DFT results

- SiH(SiH3)2-H + F⁻ (aqueous Si-H cleavage, Si cluster model), explicit solvation by 6 further H2O, 1 mol dm⁻³ etchant, by an associative mechanism: ωB97M-V/SMD//B3LYP-D4 (remark: this method missed its lab check; the change with temperature is unreliable) ΔG‡ at 80 °C (maximum rise in G from the reactants or any prior minimum) 116.7 kJ/mol, log10 of the Eyring rate constant per bond (s⁻¹) at 80 °C and 1 M etchant -4.4
- MgO in Fm-3m, B on Mg's site next to a vacancy of Mg, charge 0, spin 1/2, about Cs symmetry, nucleus: O with 5 Mg at 2.13 to 2.23 Å, with the most spin: DFT-HSE06 (remark: HSE06, which gave the structure, may spread the hole too far) p-projected spin magnetization within the atom's PAW sphere 0.620 electrons